{"formula": "6H-CaAlSi (0001) surface", "sg": "P6_3/mmc, no. 194", "xc": "r²SCAN", "specific surface energy [J/m2]": 0.95}